Simulation summary

r2SCAN+rVV10//rev-vdW-DF2 run on cyclopentadienyl dissociation to cyclo[CCHCHCHCH] + H on Al₃Sc(111) (Al/Sc-terminated, all species adsorbed) (remark: the same calculation in rev-vdW-DF2 missed its lab check) finished: activation barrier from the adsorbed reactant = 1.63 eV
optB88-vdW//rev-vdW-DF2 run on the reaction Rh(acac)(CO)2* → Rh(acac)(CO)* + CO* on Rh(111) precovered with 10.2 Si per nm², 1.57 nm² cell, acac: acetylacetonate (remark: the same calculation in rev-vdW-DF2 missed its lab check on clean surfaces' barriers) finished: activation barrier from the adsorbed reactant = 0.80 eV, energy of the transition state relative to the gas-phase reactant = -2.23 eV
optB88-vdW//rev-vdW-DF2 run on C₂H₆* → C₂H₅* + H* on Ir(211) (remark: the same calculation in rev-vdW-DF2 missed its lab check) finished: activation barrier from the adsorbed reactant = 0.28 eV, energy of the transition state relative to the gas-phase reactant = -0.11 eV
optB88-vdW//rev-vdW-DF2 run on Co(CH₂CHCH₂)(CO)₃* fragmentation step giving Co(CO)₃* + CH₂CHCH₂* on a CoAl(110) slab with an Al/Co mixed termination (remark: the same calculation in rev-vdW-DF2 missed its lab check; the program warned about an electronic state) finished: activation barrier from the adsorbed reactant = 0.48 eV, energy of the transition state relative to the gas-phase reactant = -0.06 eV
optB88-vdW//rev-vdW-DF2 run on elementary step *Al(N(CH₃)₂)Br → *Al(N(CH₃)₂) + *Br on the Al termination of γ-TiAl(110) (remark: the same calculation in rev-vdW-DF2 missed its lab check; the top lies below the separated reactants or products) finished: activation barrier from the adsorbed reactant = 0.75 eV
optB88-vdW//rev-vdW-DF2 run on CCH₂CHCH(O)CHC* → CHCH(O)CHC* + CH₂C* on Ru(0001) (remark: the same calculation in rev-vdW-DF2 missed its lab check) finished: activation barrier from the adsorbed reactant = 0.73 eV
RPBE//rev-vdW-DF2 run on surface reaction SiH₃N(C(CH₃)(NCH₃))(CH₃)(ads) → Me-amd(ads) + SiH₃(ads) on Cu(111), Me-amd: N,N'-dimethylacetamidinate (remark: it probably has a faster way to split; the reactant is unbound in this method, so this means little) finished: activation barrier from the adsorbed reactant = 0.49 eV
RPBE//rev-vdW-DF2 run on the reaction Mo(cyclo[CCHCHCHCHCH])(C6H6)* → Mo(C6H6)* + cyclo[CCHCHCHCHCH]* on Si-terminated hexagonal MoSi2(10-11) (remark: the top lies below the separated reactants or products) finished: activation barrier from the adsorbed reactant = -0.02 eV